Computed values

Au1 Cu1 Sc2(111) [Fm-3m]; DFT-r2SCAN; workfunction 3.14 eV